## Sn-doped Σ3 (111)[1-10] symmetric tilt grain boundary of fcc Rh, solute coverage of one atom per 0.75 nm²
r2SCAN results
remark: not checked against measurements; the host has moments that may be an artifact
free-surface segregation energy from a substitutional site in bulk Rh (negative if bound) (solute at its most stable site on either fracture surface): -1.34 eV

## amorphous oxide of In and Ga in the atomic ratio 1:1, O atom (of a hydroxyl; neighbours Ga at 2.03 Å (which has 5 O), Ga at 2.10 Å (5 O), In at 2.31 Å (6 O); H at 0.971 Å; 0.97 Å from the defect) at interstitial H (charge +1; as a hydroxyl; nearest metals Ga at 2.5 Å, In at 2.6 Å, Ga at 2.6 Å, Ga at 2.7 Å and In at 2.8 Å), convolved with a 1 eV broadening function, energies calibrated on the observed peak of ZnO
r2SCAN with half a core hole results
remark: not checked against measurements; a learned potential made the glass; includes a lasting rearrangement of the glass
peak cross-section of the O K-edge absorption (1st of 2 peaks): 1.17 Mb
peak cross-section of the O K-edge absorption (2nd of 2 peaks): 0.91 Mb